Computed values

HSE06 hybrid DFT run on SiBiTe₃, neutral Si-on-Bi antisite in a sheet, 30-atom supercell, referenced to the pure elements finished: formation energy E_f = 1.56 eV
MACE-MPA-0 (machine-learned potential) run on YSc2Hf3N6 [C2/m], neutral Hf-on-Sc antisite, 36-atom cell, from the pure elements finished: formation energy E_f = 0.56 eV
DFT (PBEsol) run on Ag₃Cu₄ intermetallic [R3], neutral vacancy on the Cu sublattice (site 2 of 2), 28-atom simulation cell, Ag-rich chemical potentials finished: formation energy E_f = 1.11 eV
PET-OMAD-S (machine-learned potential) run on Sc₃ZrGa₁₂ intermetallic [P4/mmm], neutral vacancy on the Ga sublattice (site 2 of 5), 32-atom supercell, referenced to the pure elements finished: formation energy E_f = 0.77 eV